Simulation summary

[LDA] cubic CuMgRhSc [F-43m, #216]: average volume per atom = 15.1 Å³/atom
[HSE06] MgAl5 [P-62m] (remark: doubtful: it includes the strain energy of another functional's geometry): ΔHf = 0.06 eV per atom
[GGA-PBEsol] tetragonal GeNbTa [I4mm, #107] (remark: without LO-TO splitting): top zone-centre optical mode = 213 cm^-1
[GGA-PBEsol] orthorhombic AsBa2PY2 [Imma, #74], constrained to the Ba2Sc2AsP lattice (remark: without LO-TO splitting): top zone-centre optical mode = 256 cm^-1
[PBEsol+DMFT] hexagonal IrLiNb [P-62m, #189]: largest local d moment surviving at long times in the paramagnet = 0.140 Bohr magnetons, maximum instantaneous local moment of a d shell = 1.757 Bohr magnetons, quasiparticle mass enhancement factor m*/mb = 1.094
[r2SCAN+D3(BJ)] rhombohedral BNbSe [R-3m, #166], uniaxially strained by -0.75% along [1-100]: min. optical phonon freq. at Γ (imag. as negative) = 103.9 cm^-1
[GGA-PBEsol] rhombohedral Al3As2InP2 [R3m, #160], +2% isotropic strain within the (0001) plane: min. optical phonon freq. at Γ (imag. as negative) = 51.50 cm^-1, mean high-frequency relative permittivity = 9.775, isotropically averaged refractive index n(λ → ∞) = 3.127
[r²SCAN] tetragonal Cs5CuO2Te [P4/mmm, #123] (remark: without LO-TO splitting): top zone-centre optical mode = 611 cm^-1
[r²SCAN] trigonal Al3As4Ga [P3m1, #156] (remark: without LO-TO splitting): top zone-centre optical mode = 383 cm^-1
[MACE-MPA-0 (machine-learned potential)] tetragonal Cs2KRbSe2 [P-4m2, #115]: compression modulus = 20 GPa
[MEAM (force field)] orthorhombic Fe3Ni2 [Immm, #71]: average volume per atom = 11.6 Å³/atom
[PET-MAD-S 1.6 (machine-learned potential)] B5P2AsSb2 [R3m]: G_VRH = 109.6 GPa, aggregate Young's modulus Y (VRH) = 258.7 GPa, C11 = 289.3 GPa, C12 = 65.04 GPa, C13 = 43.19 GPa, C33 = 332.4 GPa
[Stillinger-Weber (force field)] trigonal Cd5Hg3S8 [P3m1, #156], -3% isotropic strain within the (0001) plane (remark: without LO-TO splitting): top zone-centre optical mode = 393 cm^-1
[PBEsol+U] DyVO4 [I41/amd]: maximum atom-resolved spin moment = 4.936 Bohr magnetons; vs measured: ordered moment = 9 μB (for Dy, 1.85 K)
[r²SCAN] NaLaAuBi [F-43m]: hole effective mass (harmonic mean over directions) = 0.479 m_0
[PET-OMAD-S (machine-learned potential)] hexagonal BaPtTe [P63/mmc, #194] (remark: without LO-TO splitting): top zone-centre optical mode = 153 cm^-1